Calculated properties

NH$_2$N(a) → NH$_2$(a) + N(a) on the Ir(111) facet; RPBE//rev-vdW-DF2; barrier height from the adsorbed reactant to the transition state: 0.66 eV
HCN(a) → CN(a) + H(a) on the Ni(111) facet; optB88-vdW//rev-vdW-DF2 (remark: the same calculation in rev-vdW-DF2 missed its lab check); barrier height from the adsorbed reactant to the transition state: 1.08 eV; transition-state energy referenced to the vapor-phase reactant: -0.47 eV
CH$_2$CNCH(ads) → CHCNCH(ads) + H(ads) on IrAl(110) with mixed Al/Ir termination; optB88-vdW//rev-vdW-DF2 (remark: the same calculation in rev-vdW-DF2 missed its lab check); barrier height from the adsorbed reactant to the transition state: 0.56 eV
reaction Ru(acac)3* → Ru(acac)2* + acac* on Ru(0001) precovered with 3.8 NH per nm², 1.59 nm² cell, acac: acetylacetonate; r²SCAN+rVV10//rev-vdW-DF2 (remark: the same calculation in rev-vdW-DF2 missed its lab check on clean surfaces' barriers; the barrier may be too high, as the path starts above the reactants' lowest state; DFT didn't follow the whole path); barrier height from the adsorbed reactant to the transition state: 0.58 eV
SiI* → I* + Si* on Ni/Si-terminated NiSi(111); r²SCAN+rVV10//rev-vdW-DF2 (remark: the same calculation in rev-vdW-DF2 missed its lab check); barrier height from the adsorbed reactant to the transition state: 0.44 eV
ring-opening reaction of cyclo[C(CHC)CHCHCHCH]* to adsorbed CHCHCHCHCCHC over Rh(111); rev-vdW-DF2 (remark: this method missed its lab check); barrier height from the adsorbed reactant to the transition state: 1.13 eV
the reaction SiFCH3* → SiCH3* + F* on Si-terminated hexagonal MoSi2(10-11); rev-vdW-DF2 (remark: this method missed its lab check); barrier height from the adsorbed reactant to the transition state: 0.36 eV
AlH$_2$Br(a) → AlHBr(a) + H(a) on the Mo(110) facet; rev-vdW-DF2 (remark: this method missed its lab check); barrier height from the adsorbed reactant to the transition state: 0.02 eV; transition-state energy referenced to the vapor-phase reactant: -3.10 eV
SiH$_2$Br$_2$(a) → SiHBr$_2$(a) + H(a) on the Si-terminated (110) face of Mo$_3$Si; optB88-vdW//rev-vdW-DF2 (remark: the same calculation in rev-vdW-DF2 missed its lab check; it probably has a faster way to split); barrier height from the adsorbed reactant to the transition state: 0.13 eV; transition-state energy referenced to the vapor-phase reactant: -1.43 eV
reaction Ru(tmm)(CO)3* → Ru(CO)3* + tmm* on Al-terminated RuAl(100), tmm: trimethylenemethane; optB88-vdW//rev-vdW-DF2 (remark: the same calculation in rev-vdW-DF2 missed its lab check; DFT didn't follow the whole path); barrier height from the adsorbed reactant to the transition state: 0.27 eV; transition-state energy referenced to the vapor-phase reactant: -1.43 eV
reaction Mo(N(CH3)2)4(NH)* → Mo(N(CH3)2)4* + NH* on Mo/N-terminated β-Mo2N(001); r²SCAN+rVV10//rev-vdW-DF2 (remark: the same calculation in rev-vdW-DF2 missed its lab check); barrier height from the adsorbed reactant to the transition state: 1.20 eV
reaction Pt(CH3)(cod)* → Pt(CH3)* + cod* on Si-terminated PtSi(011) (axes b < a < c), cod: 1,5-cyclooctadiene; optB88-vdW//rev-vdW-DF2 (remark: the same calculation in rev-vdW-DF2 missed its lab check; a much lower path may exist; DFT didn't follow the whole path); barrier height from the adsorbed reactant to the transition state: 1.30 eV
the reaction CHCHCHCO* → CHCHCHC* + O* on Cu(111); optB88-vdW//rev-vdW-DF2 (remark: the same calculation in rev-vdW-DF2 missed its lab check); barrier height from the adsorbed reactant to the transition state: 1.50 eV
the reaction SiClI2* → SiI2* + Cl* on Si-terminated TaSi2(10-12); optB88-vdW//rev-vdW-DF2 (remark: the same calculation in rev-vdW-DF2 missed its lab check); barrier height from the adsorbed reactant to the transition state: 0.36 eV
WF(a) → W(a) + F(a) dissociation step on the Si-terminated (112) facet of tetragonal WSi$_2$; rev-vdW-DF2 (remark: this method missed its lab check); barrier height from the adsorbed reactant to the transition state: 1.04 eV
CCCCC* dissociation into CCCC* and C* on the Al-terminated Al$_3$Ta(110) surface; r²SCAN+rVV10//rev-vdW-DF2 (remark: the same calculation in rev-vdW-DF2 missed its lab check); barrier height from the adsorbed reactant to the transition state: 1.54 eV
the reaction Co(EtCp)2* → Co(EtCp)* + (EtCp)* on Si-terminated CoSi2(111); RPBE//rev-vdW-DF2 (remark: the saddle is mainly another motion than the bond's breaking); barrier height from the adsorbed reactant to the transition state: 2.23 eV; transition-state energy referenced to the vapor-phase reactant: 1.66 eV
reaction ring-C6* → chain-C6* on Al/Ni-terminated NiAl(110), chain-C6: a chain of bare carbon atoms, ring-C6: a ring of bare carbon atoms; rev-vdW-DF2 (remark: this method missed its lab check); barrier height from the adsorbed reactant to the transition state: 0.70 eV
SiH$_2$Cl$_2$(a) → SiH$_2$Cl(a) + Cl(a) on the Si-terminated (10-12) face of NbSi$_2$; rev-vdW-DF2 (remark: this method missed its lab check); barrier height from the adsorbed reactant to the transition state: 0.21 eV; transition-state energy referenced to the vapor-phase reactant: -0.73 eV
SiH$_2$Cl$_2$* → SiH$_2$Cl* + Cl* on Ru/Si-terminated RuSi(110) with the CsCl structure; RPBE//rev-vdW-DF2 (remark: it probably has a faster way to split); barrier height from the adsorbed reactant to the transition state: 1.00 eV; transition-state energy referenced to the vapor-phase reactant: 0.22 eV
reaction Ir(C2H4)(Cp)* → Ir(Cp)* + C2H4* on Si-terminated IrSi(011) (axes b < a < c); optB88-vdW//rev-vdW-DF2 (remark: the same calculation in rev-vdW-DF2 missed its lab check); barrier height from the adsorbed reactant to the transition state: 0.71 eV
elementary step AlCl2I* + * → AlClI* + Cl* on Al3Ti(110) with Al termination; optB88-vdW//rev-vdW-DF2 (remark: the same calculation in rev-vdW-DF2 missed its lab check); barrier height from the adsorbed reactant to the transition state: 0.22 eV; transition-state energy referenced to the vapor-phase reactant: -1.96 eV
reaction Ti(N(CH3)2)2Cl2* → Ti(N(CH3)2)Cl2* + N(CH3)2* on N/Ti-terminated TiN(100); rev-vdW-DF2 (remark: this method missed its lab check); barrier height from the adsorbed reactant to the transition state: 1.63 eV; transition-state energy referenced to the vapor-phase reactant: -1.75 eV
cyclo[CH$_2$CH$_2$CH$_2$CHCH]* → cyclo[CH$_2$CH$_2$CHCHCH]* + H* on the Sc/Si-terminated ScSi(010) surface (axes c < a < b); rev-vdW-DF2 (remark: this method missed its lab check; the program warned about an electronic state); barrier height from the adsorbed reactant to the transition state: 0.63 eV; transition-state energy referenced to the vapor-phase reactant: -0.23 eV